Simulation summary

Q: What does RPBE//rev-vdW-DF2 give for the reaction Rh(cod)(Cp)* → Rh(cyclo[CCH2CH2CHCHCH2CH2CH])(Cp)* + H* on Rh(211) precovered with 7.9 NH per nm² (1.78 nm² cell, cod: 1,5-cyclooctadiene) (remark: it binds differently on the clean surface)?
A: The energy of the transition state less that on the clean surface, both relative to the gas is 1.84 eV.

Q: What does RPBE//rev-vdW-DF2 give for the elementary step H<sub>2</sub>O* → OH* + H* on (CH<sub>3</sub>)<sub>3</sub>CN-covered Mo(110) with 2.9 preadsorbed (CH<sub>3</sub>)<sub>3</sub>CN per nm² (in-plane cell area 1.75 nm²) (remark: the clean surface's cell may differ in width)?
A: The energy of the transition state less that on the clean surface, both relative to the gas is 0.24 eV.

Task: estimate the rev-vdW-DF2 result for the reaction CoCp(CO)2* → CoCp(CO)* + CO* on Si-terminated CoSi2(111) precovered with 3.4 (Cp) per nm² (in-plane cell area 1.49 nm²) (remark: this method missed its lab check on clean surfaces' barriers; the barrier may be far too high, as the path may not begin at the reactant's lowest pose; the layer rearranges into a higher form than its reference, and a lower one may exist; the search may have missed a lower arrangement of the layer; it binds differently on the clean surface).
Answer: energy of the transition state less that on the clean surface, both relative to the gas 1.16 eV

Q: What does r2SCAN+rVV10//rev-vdW-DF2 give for the reaction SiH2I2* → SiH2I* + I* on Si-terminated C54-TiSi2(111) precovered with 5.9 I per nm² (1.36 nm² cell) (remark: the same calculation in rev-vdW-DF2 missed its lab check on clean surfaces' barriers; the layer has a lower arrangement that the search missed; the surface itself rearranges; the clean surface was searched harder than the layer; it binds differently on the clean surface)?
A: The energy of the transition state less that on the clean surface, both relative to the gas is 1.09 eV.

Q: What does r2SCAN+rVV10//rev-vdW-DF2 give for the reaction Pt(CH3)3(Cp)* → Pt(CH2)(CH3)2(Cp)* + H* on Si-terminated PtSi(011) (axes b < a < c) precovered with 5.7 Cl per nm² (in-plane cell area 1.58 nm²) (remark: the same calculation in rev-vdW-DF2 missed its lab check on clean surfaces' barriers; the surface itself rearranges; the layer rearranges into a higher form than its reference, and a lower one may exist; it binds differently on the clean surface)?
A: The energy of the transition state less that on the clean surface, both relative to the gas is 2.32 eV.

Q: What does r2SCAN+rVV10//rev-vdW-DF2 give for the reaction Sc(MeCp)3* → Sc(cyclo[C(CH2)CHCHCHCH])(MeCp)2* + H* on Al/Sc-terminated Al3Sc(111) precovered with 10.3 Sc per nm² (in-plane cell area 2.03 nm²) (remark: the same calculation in rev-vdW-DF2 missed its lab check on clean surfaces' barriers; the surface itself rearranges; only an estimate, as no saddle converged; a reactant or product has no intact minimum; it binds differently on the clean surface)?
A: The energy of the transition state less that on the clean surface, both relative to the gas is -3.45 eV.

Q: What does RPBE//rev-vdW-DF2 give for the reaction TiCpCl3* + H* → TiCpCl2* + HCl* on Al-terminated γ-TiAl(110) precovered with 6.6 H per nm² (1.37 nm² cell) (remark: the layer has a lower arrangement that the search missed; the path's real top is probably higher; only an estimate, as no saddle converged; it binds differently on the clean surface; the clean surface's value is doubtful)?
A: The energy of the transition state less that on the clean surface, both relative to the gas is 0.26 eV.

Task: estimate the r2SCAN+rVV10//rev-vdW-DF2 result for the reaction SiHCl<sub>3</sub>* → SiHCl<sub>2</sub>* + Cl* on Si-terminated NiSi<sub>2</sub>(111) precovered with 1.7 PF<sub>3</sub> per nm² (in-plane cell area 1.15 nm²) (remark: the same calculation in rev-vdW-DF2 missed its lab check on clean surfaces' barriers; DFT didn't follow the whole path; it binds differently on the clean surface).
Answer: energy of the transition state less that on the clean surface, both relative to the gas -0.09 eV

Q: What does optB88-vdW//rev-vdW-DF2 give for dissociation of adsorbed SiCl<sub>4</sub> into SiCl<sub>3</sub>* and Cl* on the Co/Si-terminated (100) surface of CoSi at a Cl precoverage of 6.8 nm⁻² (in-plane cell area 1.17 nm²) (remark: the same calculation in rev-vdW-DF2 missed its lab check on clean surfaces' barriers; the surface itself rearranges; the layer rearranges into a higher form than its reference, and a lower one may exist; DFT didn't follow the whole path; it binds differently on the clean surface)?
A: The energy of the transition state less that on the clean surface, both relative to the gas is 1.49 eV.

Task: estimate the optB88-vdW//rev-vdW-DF2 result for the reaction chd* → cyclo[CH2CHCHCHCHCH]* + H* on Ru(0001) precovered with 1.3 hfac per nm² (1.59 nm² cell, chd: 1,3-cyclohexadiene, hfac: hexafluoroacetylacetonate) (remark: the same calculation in rev-vdW-DF2 missed its lab check on clean surfaces' barriers; the clean surface's cell may differ in width).
Answer: energy of the transition state less that on the clean surface, both relative to the gas -0.35 eV

Q: What does RPBE//rev-vdW-DF2 give for the reaction Al(CH3)3* → Al(CH3)2* + CH3* on Al-terminated RuAl(100) precovered with 3.1 (Cp) per nm² (in-plane cell area 1.61 nm²) (remark: the barrier may be far too high, as the path may not begin at the reactant's lowest pose; it binds differently on the clean surface; the clean surface's cell may differ in width)?
A: The energy of the transition state less that on the clean surface, both relative to the gas is 2.49 eV.

Q: What does rev-vdW-DF2 give for the reaction Ni(CH2CHCH2)(Cp)* → Ni(CH2CHCH2)* + (Cp)* on Ni/Si-terminated NiSi(111) precovered with 3.5 CH3 per nm² (1.16 nm² cell) (remark: this method missed its lab check on clean surfaces' barriers; the barrier may be far too high, as the path may not begin at the reactant's lowest pose; the layer rearranges into a higher form than its reference, and a lower one may exist; the clean surface was searched harder than the layer; the clean surface's value is doubtful; it binds differently on the clean surface)?
A: The energy of the transition state less that on the clean surface, both relative to the gas is 1.07 eV.

Q: What does RPBE//rev-vdW-DF2 give for the reaction Ir(MeCp)(cod)* → Ir(cod)* + (MeCp)* on Ir(211) precovered with 7.7 NH per nm² (1.82 nm² cell, cod: 1,5-cyclooctadiene) (remark: it binds differently on the clean surface)?
A: The energy of the transition state less that on the clean surface, both relative to the gas is 4.91 eV.

Task: estimate the rev-vdW-DF2 result for the reaction Cu(hfac)(cod)* → Cu(cyclo[CCH2CH2CHCHCH2CH2CH])(hfac)* + H* on Al-terminated θ-CuAl2(001) precovered with 1.6 hfac per nm² (1.83 nm² cell, cod: 1,5-cyclooctadiene, hfac: hexafluoroacetylacetonate) (remark: this method missed its lab check on clean surfaces' barriers; the barrier may be far too high, as the path may not begin at the reactant's lowest pose; the surface itself rearranges; the layer rearranges into a higher form than its reference, and a lower one may exist; it binds differently on the clean surface).
Answer: energy of the transition state less that on the clean surface, both relative to the gas 0.80 eV

Task: estimate the RPBE//rev-vdW-DF2 result for the reaction Si<sub>2</sub>Cl<sub>6</sub>* → SiCl<sub>2</sub>SiCl<sub>3</sub>* + Cl* on Si-terminated Mo<sub>3</sub>Si(110) precovered with 3.0 PF<sub>3</sub> per nm² (in-plane cell area 1.35 nm²) (remark: the layer rearranges into a higher form than its reference, and a lower one may exist; it binds differently on the clean surface; the clean surface's value is doubtful).
Answer: energy of the transition state less that on the clean surface, both relative to the gas 1.31 eV

Task: estimate the r2SCAN+rVV10//rev-vdW-DF2 result for the reaction SiHCl3* → SiHCl2* + Cl* on Si-terminated tetragonal MoSi2(112) precovered with 8.1 CO per nm² (1.24 nm² cell) (remark: the same calculation in rev-vdW-DF2 missed its lab check on clean surfaces' barriers; the layer has a lower arrangement that the search missed; the barrier may be too high, as the path starts above the reactants' lowest state; the surface itself rearranges; counts from the reactant's rearranged layer; the top may be too high, as its layer is in a higher form than the reactant's; may include a further rebuilding of the surface; a lower path, on which other bonds change too, may exist; it binds differently on the clean surface).
Answer: energy of the transition state less that on the clean surface, both relative to the gas 1.30 eV